Calculated properties

| compound | case | method | remark | ²⁷Al isotropic hyperfine coupling constant [MHz] | ²⁷Al dipolar hyperfine coupling b (A_∥ = a_iso + 2b) [MHz] |
|---|---|---|---|---|---|
| w-aluminum nitride | point defect Na_Al, charge -1, spin 1/2, about Cs symmetry, nucleus: Al with 4 N at 1.87 to 1.91 Å, 1.91 Å from the atom with the most spin | HSE | the isotropic part lacks core polarization | -24.0 | 1.05 |